[PBE+rVV10L] Nb1 Se2 Te2 W1 (space group P-6m2), antimony substituting for tellurium (Sb_Te), 12.5% Sb doping: DOS near E_F (about ±0.4 eV) = 0.429 states/eV per atom
[PET-MAD-S 1.6 (machine-learned potential)] Br2 Cl4 Li3 Na3 (space group C2/m): elastic-constant Debye temperature T_D = 297.3 K
[PET-OMAD-S (machine-learned potential)] Au3 Bi2 Cu1 In2 Sn1 (space group P3m1) (remark: doubtful: the cell and its end members may not have kept one structure): excess enthalpy over a mechanical mixture of P3m1 Au3Bi3In2Sn and P3m1 Au3Cu3In2Sn = 19.59 meV atom⁻¹
[PBE] ordered Cd0.2Hg0.4Zn0.4Te (space group Imm2): excess enthalpy over a mechanical mixture of Imm2 Cd3Zn2Te5 and Imm2 Hg3Zn2Te5 = 1.321 meV atom⁻¹
[PBE] Al1 Ge1 Sr1 (space group P-6m2), (11-20) face, slab thickness = 10.8 Å: average nearest-neighbor distance ⟨d_NN⟩ = 2.798 Å, film thickness (nucleus to nucleus) = 9.111 Å, minimum distance between any two atoms = 2.476 Å
[PBE+D3(BJ)] Mo1 Se1 Te1 (space group P6_3mc), ultrathin sheet, N = 4 layers: average nearest-neighbor distance ⟨d_NN⟩ = 2.598 Å, height difference Δz between the highest and lowest atoms = 23.28 Å, average interlayer spacing = 6.594 Å
[PBEsol] F6 V1 Zr1 (space group I4/mmm), lanthanum substituting for zirconium (La_Zr), 1 out of 4: substitutional energy = -0.7 eV
[r2SCAN] C6 Li1 Na5 (space group Imm2), (010) face, slab thickness = 12.1 Å: specific surface energy = 0.5 J m-2
[PBE] Ni3Cu2Al5 (space group P4/mmm), (110) surface, 6.2 Å film: specific surface energy = 1.3 J m-2
[PET-OMat-S (machine-learned potential)] MnP-type nickel monosilicide, (100) face, slab thickness = 7.7 Å: specific surface energy = 2.0 J m-2
[B3LYP] aluminium nitride (space group F-43m): calculated bandgap = 5.2 eV [measured: band gap 5.34 eV (zincblende)]
[PET-OMat-S+D3(BJ) (machine-learned potential)] B1 O4 Sb1 (space group I-4), neutral vacancy on the boron sublattice (V_B), supercell size: 24 atoms, reference: pure elements: formation energy E_f = 10.3 eV
[MACE-MPA-0 (machine-learned potential)] ordered Si0.5Ge0.5 (space group C2/c), neutral vacancy on the silicon sublattice (V_Si), 32-atom host supercell, Ge-rich regime: formation energy E_f = 1.8 eV
[r2SCAN+rVV10] L21 NbRu2Al, (110) face, slab thickness = 6.5 Å (remark: doubtful: it includes the strain energy of another functional's geometry): specific surface energy = 3.1 J m-2
[PBE] L12 Fe3Pd, (111) face, slab thickness = 8.6 Å: specific surface energy = 1.8 J m-2
[PBE] L12 Ni3Pd, (111) face, slab thickness = 8.4 Å: average nearest-neighbor distance ⟨d_NN⟩ = 2.526 Å, film thickness (nucleus to nucleus) = 6.449 Å, minimum distance between any two atoms = 2.510 Å
[PBE+D3(BJ)] H2 O6 P2 Zr1 (space group P-3m1), ultrathin sheet, N = 2 layers: cleaving energy = 0.3 J m-2
[r2SCAN] LaScTaNbO8 (space group I-4): volume = 13 A^3/atom
[PET-OMAD-S (machine-learned potential)] In2GaAlSb4 (space group P-42m): bulk modulus K = 44 GPa
[PBE] Ge1 N1 Na1 (space group P6_3mc), (11-20) face, slab thickness = 4.7 Å: specific surface energy = 0.6 J m-2
[HSE06@PBE] I4 Pb1 Sn1 (space group P2/m), ultrathin sheet, N = 2 layers: calculated bandgap = 2.8 eV
[LDA] S1 Sb6 Te8 (space group C2/m), ultrathin sheet, N = 2 layers: conduction band minimum below the vacuum level = 4.4 eV
[HSE06] elemental phosphorus, silicon at a substitutional site (Si_P) in a sheet, 1 out of 32: calculated width of the largest electronic gap close to E_F = 1.569 eV, calculated ε(lowest unoccupied) − ε(highest occupied) = 1.569 eV, total magnetization of the cell = 1 μB, largest single-site spin moment (m_max) = 0.218 μB
[PBE] rock-salt lithium chloride, (110) face, slab thickness = 10.7 Å: ionization potential = 6.8 eV